Simulation summary

the gas-phase oxidative addition PtCl2(CO) + HBr → PtHBrCl2(CO) / ωB97X-D3(BJ) / Hirshfeld charge on Pt in the product 0.47 e